Simulation summary

Task: estimate the RPBE result for ordered Bi-for-Ge substitution (1 per 16 Ge sites) in Ge (Fd-3m) (cell formula Ge15Bi, SG F-43m, charge 0).
Answer: lattice constant a_avg expressed for the parent unit cell 5.945 Å

Task: estimate the RPBE result for ordered Hf-for-Cu substitution (1 per 16 Cu sites) in Cu (Fm-3m) (Cu15Hf (charge state 0, space group Im-3m)).
Answer: lattice constant a_avg expressed for the parent unit cell 3.738 Å